Relaxed structures from a DFT study of C on Si's site near the interface of SiO2 on the polar faces of 4H-SiC (model 3)

They can include metastable forms and reference structures, such as a clean host or a free molecule. Learned potentials proposed many of the starting structures, and made any amorphous part.

A periodic cell (C92H8O62Si118, charge -2), relaxed in r2SCAN:
280
Lattice="11.0972 0 0 -0.4268 11.089 0 -0.2774 0.1456 26.3739" pbc="T T T"
C 4.123 4.492 0.577
C 3.275 7.482 0.578
C 0.041 0.045 0.74
C 8.04 0.783 0.655
C 5.034 1.519 0.686
C 1.962 2.175 0.742
C 10.134 3.004 0.721
C 7.142 3.762 0.658
C 1.157 5.211 0.734
C 6.318 6.704 0.75
C 5.516 9.642 0.673
C 9.302 5.959 0.779
C 0.336 8.164 0.783
C 8.514 8.975 0.805
C 2.417 10.403 0.831
Si 3.72 2.747 1.217
Si 2.871 5.732 1.25
Si 9.774 1.254 1.266
Si 6.745 2.022 1.291
Si 0.73 3.488 1.33
Si 8.852 4.234 1.31
Si 5.852 4.974 1.286
Si 8.034 7.196 1.333
Si 5.016 7.935 1.29
Si 4.193 10.877 1.274
Si -0.102 6.446 1.358
Si 2.033 8.649 1.366
Si 10.231 9.437 1.397
Si 7.181 10.179 1.358
Si 1.628 0.534 1.61
C 9.735 1.261 3.193
C 6.733 2.008 3.185
C 3.727 2.748 3.152
C 0.751 3.483 3.222
C 8.86 4.222 3.206
C 5.863 4.965 3.181
C 2.889 5.715 3.166
C -0.093 6.443 3.242
C 8.022 7.202 3.22
C 5.015 7.927 3.189
C 7.173 10.149 3.232
C 4.173 10.874 3.19
C 2.043 8.651 3.253
C 10.181 9.41 3.275
C 1.619 0.528 3.4
Si 6.307 0.283 3.843
Si 8.444 2.493 3.833
Si 5.442 3.24 3.813
Si 2.464 3.985 3.823
Si 7.581 5.459 3.832
Si 4.588 6.199 3.825
Si 6.73 8.417 3.843
Si 3.349 1.033 3.88
Si 0.316 1.776 3.905
Si 10.57 4.72 3.858
Si 1.615 6.927 3.867
Si 9.731 7.679 3.877
Si 3.748 9.153 3.856
Si 0.772 9.87 3.942
Si 8.885 10.637 3.872
C 6.308 0.273 5.735
C 8.444 2.489 5.731
C 5.449 3.233 5.713
C 2.468 3.977 5.727
C 7.585 5.452 5.728
C 4.593 6.194 5.722
C 6.73 8.407 5.736
C 3.746 9.15 5.749
C 3.335 1.022 5.765
C 0.327 1.764 5.783
C 10.578 4.716 5.751
C 1.616 6.927 5.758
C 9.727 7.672 5.766
C 0.766 9.879 5.813
C 8.877 10.626 5.763
Si 1.618 0.529 6.413
Si 9.72 1.262 6.393
Si 6.732 1.999 6.356
Si 3.748 2.749 6.374
Si 0.764 3.49 6.393
Si 8.87 4.218 6.366
Si 5.873 4.96 6.352
Si 2.892 5.696 6.38
Si -0.089 6.439 6.398
Si 8.014 7.176 6.373
Si 5.022 7.913 6.372
Si 2.046 8.645 6.412
Si 10.15 9.391 6.42
Si 7.164 10.127 6.377
Si 4.178 10.87 6.385
C 6.733 1.989 8.234
C 3.741 2.741 8.25
C 8.88 4.216 8.245
C 5.872 4.956 8.232
C 1.614 0.523 8.302
C 9.726 1.253 8.264
C 0.767 3.482 8.276
C 2.887 5.694 8.264
C -0.085 6.441 8.284
C 8.02 7.172 8.252
C 5.02 7.906 8.253
C 2.039 8.644 8.293
C 10.152 9.387 8.306
C 7.166 10.115 8.26
C 4.17 10.861 8.261
Si 8.023 0.754 8.885
Si 5.015 1.504 8.881
Si 2.046 2.255 8.938
Si 10.157 2.972 8.904
Si 7.163 3.724 8.854
Si 4.161 4.459 8.896
Si 1.184 5.202 8.935
Si 9.303 5.945 8.901
Si 6.314 6.682 8.879
Si 3.316 7.411 8.922
Si 8.448 8.883 8.933
Si 5.453 9.63 8.895
Si 2.467 10.365 8.93
Si 10.569 11.115 8.946
Si 0.336 8.159 8.962
C 7.165 3.724 10.713
C 8.025 0.739 10.756
C 5.009 1.497 10.751
C 2.049 2.253 10.838
C 10.159 2.958 10.781
C 4.152 4.457 10.773
C 1.177 5.196 10.827
C 9.313 5.943 10.779
C 6.319 6.683 10.751
C 3.312 7.405 10.809
C 8.455 8.868 10.836
C 5.453 9.623 10.773
C 2.464 10.355 10.819
C -0.534 11.114 10.845
C 0.339 8.16 10.877
Si 6.734 1.988 11.309
Si 5.871 4.955 11.332
Si 1.617 0.517 11.442
Si 8.885 4.206 11.352
Si 5.027 7.894 11.404
Si 7.163 10.108 11.411
Si 4.178 10.86 11.41
Si 9.693 1.26 11.482
Si 3.774 2.744 11.477
Si 0.745 3.475 11.49
Si 2.88 5.682 11.473
Si -0.092 6.422 11.497
Si 8.021 7.122 11.462
Si 2.059 8.633 11.514
Si 10.148 9.395 11.524
C 6.738 1.966 13.111
C 5.845 4.969 13.146
C 8.905 4.213 13.166
C 1.636 0.512 13.299
C 5.033 7.872 13.268
C 7.148 10.085 13.278
C 4.192 10.857 13.289
C 9.663 1.269 13.419
C 3.814 2.744 13.395
C 0.729 3.478 13.384
C 2.877 5.681 13.356
C -0.09 6.418 13.397
C 8.016 7.079 13.382
C 2.083 8.625 13.459
C 10.146 9.411 13.461
Si 6.329 0.309 13.799
Si 3.36 1.018 13.906
Si 0.341 1.732 13.931
Si 8.302 2.619 13.923
Si 5.638 3.266 13.895
Si 7.529 5.225 13.911
Si 4.603 6.135 13.869
Si 6.737 8.331 13.876
Si 10.495 4.7 14.008
Si 9.712 7.635 14.032
Si 3.851 9.136 13.984
Si 0.81 9.898 14.008
Si 8.784 10.628 14.033
Si 2.47 3.949 14.099
Si 1.611 6.87 14.089
C 7.133 3.7 15.123
O 6.447 0.543 15.405
O 3.31 0.864 15.531
O 4.743 6.045 15.488
H 9.692 7.647 15.508
O 6.684 8.25 15.5
O 2.402 3.957 15.649
O 10.046 4.847 15.592
O 4.224 9.181 15.608
O 1.007 10.063 15.643
O 1.508 6.849 15.742
O 8.45 10.64 15.657
C 0.218 1.723 15.834
O 10.272 2.269 16.106
H 7.13 3.705 16.206
Si 7.56 0.092 16.508
Si 2.194 0.169 16.454
Si 5.545 8.787 16.528
O 0.997 1.25 16.814
Si 4.592 6.099 17.091
Si 10.066 4.737 17.244
O 8.021 1.381 17.312
Si 1.582 6.22 17.265
O 6.317 9.995 17.302
O 5.116 7.593 17.528
O 0.567 4.994 17.578
O 3.108 5.865 17.63
O 5.51 4.966 17.765
O 2.475 10.808 17.801
O 9.222 3.568 17.93
O 9.437 6.141 17.876
O 1.3 7.436 18.363
Si 8.178 2.326 18.636
O 7.103 3.474 19.132
Si 5.686 4.197 19.175
Si 9.499 6.495 19.447
Si 2.528 10.601 19.394
O 6.893 1.036 19.462
O 4.42 3.212 19.459
O 9.307 1.815 19.725
Si 0.795 8.15 19.724
O 3.844 9.697 19.712
O 10.289 7.887 19.769
O 1.199 9.733 19.769
O 7.996 6.675 19.978
O 3.025 0.97 20.125
O 10.278 5.288 20.254
O 5.738 5.307 20.371
O 5.798 7.935 20.544
Si 3.899 2.254 20.662
Si 6.626 6.58 20.797
Si 4.782 9.133 20.915
Si 6.477 0.825 20.968
O 1.381 7.567 21.143
Si 9.19 1.776 21.312
O 5.668 10.372 21.449
O 5.173 1.691 21.467
O 3.016 3.163 21.69
Si 10.403 4.625 21.718
O 7.729 1.363 21.891
O 9.638 3.222 21.884
O 10.188 0.667 21.973
O 3.748 8.455 21.987
O 3.052 5.848 22.079
O 0.822 4.46 22.248
Si 2.552 7.393 22.237
O 7.045 6.384 22.37
Si 2.415 4.413 22.507
O 9.638 5.629 22.723
O 8.743 9.648 23.242
Si 8.239 6.009 23.381
Si 9.505 11.077 23.396
O 2.07 7.627 23.821
O 2.727 4.277 24.127
O -0.133 11.011 24.109
O 8.638 7.278 24.293
O 9.042 0.833 24.449
Si 8.062 8.751 24.399
O 7.798 4.907 24.465
O 6.453 8.637 24.512
O 5.296 4.15 24.595
O 7.147 2.433 24.659
O 3.963 9.142 24.701
O 5.961 11.116 24.667
O 4.129 6.441 24.775
Si 3.185 7.749 25.033
Si 3.93 4.85 25.07
Si 7.606 0.995 25.166
Si 6.778 3.889 25.169
Si 5.395 9.689 25.188
Si 0.817 0.385 25.549
O 1.363 1.961 25.696
O 8.552 9.428 25.781
O 1.743 10.543 25.782
H 4.766 1.644 25.961
H 9.89 3.171 25.996
H 0.825 5.346 26.009
H 6.062 6.854 26.029
H 9.054 6.12 26.062
H 0.058 8.321 26.059

A periodic cell (C92H8O62Si118, charge -2), relaxed in r2SCAN:
280
Lattice="11.0972 0 0 -0.4268 11.089 0 -0.2774 0.1456 26.3739" pbc="T T T"
C 4.137 4.498 0.593
C 3.28 7.489 0.584
C 0.047 0.047 0.749
C 8.049 0.785 0.651
C 5.039 1.522 0.684
C 1.966 2.178 0.739
C 10.138 3.008 0.721
C 7.15 3.763 0.662
C 1.162 5.218 0.734
C 5.524 9.645 0.672
C 9.304 5.965 0.783
C 6.323 6.707 0.757
C 0.341 8.17 0.785
C 8.519 8.974 0.805
C 2.426 10.408 0.843
Si 3.724 2.751 1.217
Si 9.78 1.258 1.268
Si 6.751 2.023 1.288
Si 0.733 3.494 1.326
Si 8.857 4.239 1.312
Si 5.861 4.977 1.294
Si 2.875 5.739 1.253
Si 8.037 7.2 1.339
Si 5.021 7.94 1.294
Si 4.2 10.881 1.275
Si -0.099 6.452 1.358
Si 2.035 8.655 1.371
Si 10.233 9.441 1.399
Si 7.188 10.183 1.356
Si 1.632 0.541 1.615
C 9.73 1.269 3.193
C 6.729 2.014 3.182
C 3.722 2.754 3.151
C 0.747 3.491 3.22
C 8.855 4.23 3.207
C 5.861 4.973 3.185
C 2.885 5.724 3.168
C -0.098 6.452 3.242
C 8.017 7.209 3.224
C 5.01 7.935 3.19
C 7.169 10.157 3.23
C 4.171 10.882 3.19
C 2.038 8.659 3.256
C 10.175 9.418 3.276
C 1.614 0.537 3.404
Si 6.302 0.291 3.841
Si 8.438 2.502 3.831
Si 5.437 3.247 3.811
Si 2.458 3.993 3.821
Si 7.576 5.466 3.833
Si 4.583 6.207 3.826
Si 6.723 8.426 3.844
Si 3.343 1.041 3.88
Si 0.31 1.785 3.904
Si 10.563 4.728 3.856
Si 1.608 6.935 3.867
Si 9.725 7.688 3.877
Si 3.742 9.161 3.857
Si 0.764 9.879 3.942
Si 8.879 10.645 3.871
C 6.293 0.284 5.733
C 8.428 2.501 5.728
C 5.434 3.244 5.71
C 2.453 3.989 5.724
C 10.563 4.728 5.748
C 7.57 5.463 5.727
C 4.578 6.206 5.721
C 6.714 8.419 5.735
C 3.73 9.162 5.748
C 3.321 1.034 5.764
C 0.312 1.776 5.781
C 1.601 6.939 5.757
C 9.711 7.683 5.765
C 0.75 9.891 5.811
C 8.861 10.637 5.761
Si 5.857 4.972 6.349
Si 1.601 0.541 6.41
Si 9.702 1.275 6.387
Si 6.715 2.011 6.353
Si 3.732 2.762 6.37
Si 0.747 3.502 6.388
Si 8.854 4.23 6.363
Si 2.876 5.709 6.377
Si -0.106 6.452 6.394
Si 7.997 7.188 6.37
Si 5.006 7.926 6.371
Si 2.029 8.658 6.41
Si 10.133 9.402 6.417
Si 7.146 10.14 6.375
Si 4.161 10.882 6.384
C 6.706 2.005 8.231
C 3.717 2.757 8.244
C 8.854 4.231 8.24
C 5.847 4.971 8.228
C 7.994 7.186 8.247
C 1.588 0.538 8.297
C 9.698 1.27 8.257
C 0.742 3.499 8.269
C 2.863 5.711 8.26
C -0.11 6.457 8.278
C 4.994 7.923 8.252
C 2.014 8.66 8.29
C 10.126 9.401 8.301
C 7.137 10.131 8.257
C 4.143 10.876 8.258
Si 7.136 3.739 8.849
Si 7.995 0.772 8.88
Si 4.986 1.519 8.878
Si 2.02 2.272 8.926
Si 10.131 2.989 8.896
Si 4.135 4.476 8.889
Si 1.159 5.22 8.928
Si 9.277 5.962 8.894
Si 6.285 6.698 8.875
Si 3.288 7.43 8.921
Si 8.417 8.899 8.923
Si 5.423 9.647 8.896
Si 2.44 10.381 8.928
Si 10.537 11.132 8.935
Si 0.311 8.174 8.956
C 4.971 1.513 10.749
C 7.131 3.74 10.707
C 6.281 6.703 10.747
C 7.987 0.76 10.752
C 2.015 2.274 10.818
C 10.127 2.979 10.773
C 4.118 4.478 10.764
C 1.146 5.219 10.817
C 9.281 5.963 10.771
C 3.275 7.43 10.808
C 8.411 8.885 10.82
C 5.411 9.645 10.776
C 2.426 10.376 10.818
C 10.517 11.133 10.829
C 0.304 8.179 10.871
Si 6.693 2.005 11.304
Si 8.85 4.227 11.341
Si 5.835 4.973 11.323
Si 1.569 0.541 11.418
Si 7.984 7.141 11.449
Si 4.988 7.915 11.406
Si 7.123 10.127 11.403
Si 4.135 10.881 11.424
Si 9.653 1.285 11.474
Si 3.736 2.764 11.465
Si 0.719 3.496 11.47
Si 2.848 5.706 11.466
Si -0.124 6.441 11.491
Si 2.02 8.658 11.52
Si 10.101 9.41 11.497
C 6.683 1.983 13.108
C 5.807 4.986 13.134
C 8.866 4.235 13.154
C 1.557 0.547 13.256
C 2.844 5.713 13.345
C 4.987 7.896 13.272
C 7.101 10.106 13.267
C 4.137 10.883 13.321
C 9.607 1.3 13.43
C 3.769 2.768 13.378
C 0.701 3.501 13.355
C -0.126 6.434 13.396
C 7.974 7.096 13.366
C 10.084 9.419 13.412
C 2.029 8.66 13.482
Si 6.286 0.326 13.809
Si 3.281 1.051 13.895
Si 0.265 1.788 13.916
Si 8.238 2.647 13.899
Si 5.586 3.288 13.887
Si 7.489 5.248 13.895
Si 4.571 6.152 13.868
Si 6.697 8.349 13.864
Si 10.479 4.701 13.976
Si 9.668 7.652 14.011
Si 3.803 9.156 14.014
Si 0.719 9.932 13.976
Si 8.745 10.636 14.014
Si 2.443 3.984 14.088
Si 1.577 6.894 14.091
C 7.095 3.721 15.116
O 6.441 0.545 15.417
O 3.06 0.962 15.513
O 0.41 1.651 15.548
O 4.756 6.032 15.483
H 9.652 7.662 15.489
O 6.663 8.251 15.485
O 2.434 4.046 15.636
O 10.109 4.688 15.578
O 4.199 9.159 15.633
O 0.74 10.21 15.605
O 8.429 10.584 15.633
O 1.5 6.869 15.744
Si 1.565 0.646 16.082
H 7.095 3.72 16.199
Si 5.527 8.754 16.533
Si 7.128 11.126 16.497
Si 4.619 6.05 17.09
Si 10.157 4.624 17.226
O 8.09 1.28 17.317
Si 1.622 6.22 17.254
O 6.299 9.964 17.306
O 5.161 7.538 17.532
O 0.624 4.988 17.579
O 3.137 5.852 17.629
O 9.432 3.322 17.787
O 5.492 4.88 17.763
C 1.745 0.72 17.913
O 9.436 5.966 17.894
O 2.464 11.084 18.132
O 1.367 7.439 18.361
Si 8.278 2.24 18.62
O 1.079 1.201 18.787
O 7.234 3.465 18.986
Si 5.773 4.103 19.154
Si 9.557 6.402 19.445
O 6.985 1.045 19.51
O 4.56 3.071 19.54
O 9.395 1.786 19.741
O 3.933 9.61 19.72
Si 2.622 10.569 19.68
O 10.365 7.79 19.755
Si 0.87 8.076 19.759
O 1.303 9.645 19.935
O 8.066 6.642 19.982
O 5.845 5.215 20.35
O 10.319 5.2 20.268
O 3.256 0.823 20.567
O 5.859 7.856 20.591
Si 4.088 2.209 20.846
Si 6.701 6.501 20.8
Si 4.866 9.074 20.942
Si 6.613 0.791 21.025
O 1.444 7.431 21.156
Si 9.333 1.714 21.324
O 5.739 10.336 21.449
O 5.419 1.746 21.622
Si 10.491 4.57 21.742
O 3.189 3.159 21.806
O 7.902 1.239 21.93
O 9.749 3.158 21.924
O 10.331 0.612 21.988
O 3.795 8.436 22.006
O 3.167 5.823 22.138
O 0.925 4.428 22.231
Si 2.617 7.353 22.26
O 7.121 6.288 22.367
Si 2.505 4.399 22.558
O 9.727 5.572 22.756
O 8.745 9.639 23.24
Si 8.316 5.961 23.39
Si 9.54 11.047 23.404
O 2.1 7.611 23.827
O -0.116 10.942 24.145
O 2.745 4.286 24.189
O 8.675 7.263 24.271
Si 8.076 8.728 24.395
O 9.083 0.828 24.452
O 7.865 4.878 24.49
O 6.467 8.608 24.517
O 5.33 4.176 24.601
O 7.156 2.422 24.657
O 3.979 9.146 24.703
O 6.004 11.094 24.656
O 4.161 6.454 24.803
Si 3.203 7.754 25.046
Si 3.965 4.864 25.1
Si 7.638 0.987 25.157
Si 6.807 3.882 25.174
Si 5.418 9.679 25.187
Si 0.828 0.372 25.563
O 1.366 1.953 25.695
O 8.562 9.409 25.778
O 1.76 10.541 25.796
H 4.769 1.645 25.959
H 9.891 3.176 25.996
H 0.833 5.355 26.009
H 6.069 6.856 26.037
H 9.053 6.127 26.067
H 0.062 8.33 26.061

A periodic cell (C92H8O62Si118, charge -2), relaxed in r2SCAN:
280
Lattice="11.0972 0 0 -0.4268 11.089 0 -0.2774 0.1456 26.3739" pbc="T T T"
C 4.119 4.49 0.579
C 3.272 7.483 0.571
C 8.037 0.784 0.659
C 5.03 1.521 0.69
C 1.956 2.176 0.747
C 10.13 3.007 0.724
C 7.142 3.766 0.654
C 1.151 5.215 0.735
C 5.512 9.644 0.673
C 0.039 0.046 0.754
C 9.295 5.965 0.783
C 6.313 6.707 0.754
C 0.333 8.17 0.788
C 8.51 8.973 0.813
C 2.42 10.407 0.848
Si 3.715 2.749 1.22
Si 2.866 5.736 1.246
Si 9.771 1.257 1.271
Si 6.743 2.026 1.29
Si 0.725 3.492 1.331
Si 8.847 4.239 1.312
Si 5.848 4.975 1.284
Si 8.027 7.199 1.342
Si 5.01 7.939 1.29
Si 4.193 10.881 1.281
Si -0.107 6.452 1.36
Si 2.031 8.651 1.368
Si 10.226 9.44 1.404
Si 7.177 10.181 1.36
Si 1.625 0.538 1.621
C 9.726 1.27 3.198
C 6.724 2.017 3.187
C 3.718 2.755 3.155
C 0.742 3.493 3.225
C 8.85 4.231 3.208
C 5.854 4.974 3.181
C 2.88 5.725 3.166
C -0.103 6.453 3.245
C 8.012 7.21 3.227
C 5.004 7.936 3.191
C 7.163 10.158 3.235
C 4.167 10.883 3.197
C 2.035 8.659 3.257
C 10.172 9.419 3.282
C 1.61 0.538 3.41
Si 6.298 0.294 3.846
Si 8.434 2.504 3.834
Si 5.433 3.25 3.813
Si 2.454 3.996 3.824
Si 7.57 5.468 3.834
Si 4.578 6.209 3.825
Si 6.718 8.427 3.847
Si 3.34 1.043 3.885
Si 0.306 1.787 3.909
Si 10.559 4.73 3.86
Si 1.606 6.937 3.869
Si 9.72 7.689 3.881
Si 3.738 9.162 3.861
Si 0.762 9.879 3.947
Si 8.875 10.646 3.875
C 6.292 0.288 5.741
C 8.429 2.505 5.733
C 5.435 3.249 5.714
C 2.454 3.994 5.729
C 7.569 5.468 5.729
C 4.578 6.21 5.724
C 6.713 8.422 5.741
C 3.321 1.038 5.771
C 0.313 1.78 5.787
C 10.563 4.733 5.753
C 1.602 6.944 5.762
C 9.711 7.688 5.771
C 3.73 9.166 5.756
C 0.752 9.894 5.819
C 8.861 10.64 5.767
Si 1.603 0.544 6.417
Si 9.705 1.278 6.393
Si 6.716 2.016 6.357
Si 3.734 2.767 6.374
Si 0.749 3.507 6.393
Si 8.854 4.236 6.365
Si 5.858 4.977 6.353
Si 2.878 5.715 6.382
Si -0.105 6.457 6.399
Si 7.998 7.192 6.376
Si 5.005 7.93 6.378
Si 2.03 8.663 6.42
Si 10.135 9.406 6.425
Si 7.147 10.142 6.381
Si 4.161 10.886 6.392
C 6.71 2.011 8.234
C 3.723 2.764 8.25
C 8.859 4.239 8.242
C 5.852 4.979 8.234
C 1.593 0.543 8.306
C 9.705 1.272 8.264
C 0.749 3.505 8.275
C 2.87 5.72 8.267
C -0.104 6.466 8.285
C 8 7.194 8.255
C 4.997 7.929 8.262
C 2.018 8.668 8.305
C 10.133 9.409 8.313
C 7.143 10.135 8.265
C 4.145 10.882 8.27
Si 7.998 0.777 8.882
Si 4.992 1.526 8.884
Si 2.028 2.275 8.932
Si 10.134 2.995 8.894
Si 7.142 3.746 8.851
Si 4.141 4.483 8.896
Si 1.166 5.23 8.93
Si 9.284 5.97 8.9
Si 6.292 6.706 8.882
Si 3.292 7.438 8.937
Si 8.427 8.907 8.937
Si 5.428 9.653 8.903
Si 2.441 10.39 8.946
Si 10.974 0.05 8.95
Si 0.316 8.183 8.973
C 7.142 3.748 10.709
C 7.992 0.766 10.751
C 4.981 1.522 10.755
C 2.029 2.279 10.825
C 10.133 2.985 10.765
C 4.128 4.487 10.773
C 1.157 5.233 10.818
C 9.293 5.973 10.778
C 6.294 6.713 10.754
C 3.279 7.441 10.832
C 8.431 8.897 10.841
C 5.419 9.653 10.783
C 2.429 10.391 10.846
C 0.314 8.19 10.893
C 10.535 11.144 10.854
Si 6.703 2.014 11.307
Si 8.862 4.236 11.343
Si 5.85 4.981 11.325
Si 0.729 3.506 11.443
Si 4.999 7.923 11.414
Si 7.133 10.136 11.408
Si 4.144 10.891 11.434
Si 1.581 0.559 11.463
Si 9.656 1.29 11.467
Si 3.749 2.772 11.473
Si 2.856 5.712 11.481
Si -0.112 6.45 11.506
Si 7.999 7.15 11.46
Si 10.125 9.424 11.537
Si 2.023 8.675 11.554
C 6.697 1.99 13.11
C 5.831 4.994 13.135
C 8.886 4.245 13.155
C 1.57 0.592 13.336
C 0.714 3.514 13.3
C 5.001 7.902 13.279
C 7.114 10.114 13.268
C 4.146 10.894 13.325
C 9.61 1.302 13.404
C 3.789 2.781 13.391
C 2.857 5.712 13.371
C -0.107 6.444 13.412
C 7.996 7.109 13.376
C 2.034 8.689 13.533
C 10.121 9.444 13.477
Si 6.295 0.333 13.808
Si 3.309 1.071 13.939
Si 0.244 1.835 13.885
Si 8.255 2.656 13.897
Si 5.611 3.3 13.893
Si 7.513 5.257 13.902
Si 4.595 6.154 13.869
Si 6.713 8.358 13.866
Si 10.508 4.7 13.975
Si 9.689 7.659 14.043
Si 3.82 9.164 14.02
Si 8.753 10.647 14.021
Si 2.43 3.966 14.066
Si 1.593 6.904 14.119
Si 0.75 9.996 14.089
C 7.121 3.728 15.118
O 6.433 0.537 15.415
O 0.065 1.898 15.528
O 4.798 6.01 15.478
H 9.664 7.639 15.521
O 6.677 8.266 15.486
O 3.237 0.97 15.569
O 2.289 3.883 15.616
O 10.22 4.607 15.569
O 4.207 9.166 15.64
O 8.43 10.599 15.636
O 0.841 10.328 15.726
O 1.547 6.841 15.766
H 7.14 3.735 16.202
Si 5.54 8.762 16.534
Si 7.119 11.123 16.497
Si 2.136 0.355 16.569
C 0.503 2.49 16.625
Si 4.697 6.048 17.088
Si 10.431 4.296 17.204
O 8.059 1.271 17.319
O 1.296 1.666 17.274
Si 1.701 6.227 17.293
O 6.298 9.967 17.314
O 5.191 7.545 17.528
O 3.22 5.808 17.603
O 5.609 4.904 17.745
O 0.773 4.99 17.69
O 9.565 5.702 17.825
O 2.466 10.781 17.803
O 9.438 3.193 17.859
O 1.509 7.478 18.354
Si 8.268 2.19 18.65
O 7.25 3.427 19.057
Si 5.812 4.116 19.148
Si 9.583 6.26 19.317
O 4.554 3.118 19.448
Si 2.548 10.542 19.395
O 6.953 0.999 19.482
O 10.379 7.679 19.604
Si 0.847 8.088 19.693
O 3.861 9.617 19.683
O 9.36 1.689 19.788
O 8.071 6.581 19.816
O 1.207 9.689 19.781
O 3.088 0.91 20.128
O 10.295 5.137 20.293
O 5.852 5.219 20.35
O 5.861 7.853 20.469
Si 3.98 2.189 20.654
Si 6.741 6.52 20.701
Si 4.826 9.033 20.862
Si 6.526 0.735 20.978
O 1.394 7.525 21.138
Si 9.219 1.696 21.367
O 5.709 10.273 21.405
O 5.228 1.601 21.484
O 3.105 3.118 21.672
Si 10.43 4.521 21.763
O 7.767 1.233 21.933
O 3.808 8.352 21.948
O 10.252 0.624 22.023
O 9.602 3.153 21.954
O 3.045 5.783 22.072
Si 2.575 7.337 22.218
O 0.856 4.302 22.252
O 7.195 6.373 22.273
Si 2.449 4.333 22.499
O 9.74 5.557 22.796
O 8.738 9.627 23.254
Si 8.311 5.983 23.36
Si 9.524 11.035 23.433
O 2.094 7.608 23.797
O 2.751 4.225 24.125
O -0.121 10.945 24.149
O 8.669 7.258 24.283
O 7.788 4.912 24.443
Si 8.068 8.72 24.407
O 9.068 0.811 24.479
O 6.46 8.608 24.53
O 5.302 4.126 24.601
O 7.174 2.428 24.659
O 3.976 9.127 24.688
O 5.982 11.099 24.663
O 4.13 6.419 24.775
Si 3.194 7.736 25.019
Si 3.935 4.828 25.069
Si 7.621 0.986 25.167
Si 6.79 3.884 25.161
Si 5.404 9.677 25.187
Si 0.823 0.374 25.568
O 1.357 1.954 25.702
O 8.558 9.403 25.788
O 1.757 10.545 25.8
H 4.759 1.645 25.964
H 9.885 3.172 25.999
H 0.816 5.351 26.01
H 6.06 6.857 26.033
H 9.042 6.13 26.066
H 0.052 8.329 26.064
